Simulation summary

La4PTe2S (space group P2/m) by DFT-HSE06 -> average volume per atom 29.9 A^3/atom
GaW<sub>3</sub>C<sub>2</sub> (space group No. 194), at 12 GPa by DFT-r2SCAN -> change in cell volume -4.053 %
ordered Sn<sub>0.5</sub>Ge<sub>0.5</sub>O<sub>2</sub> (space group No. 82) by vdW-DF2 -> formation energy from the elements -1.55 eV/atom
CoIrRu (space group No. 156), at 12 GPa by DFT-PBEsol -> change in cell volume -3.521 %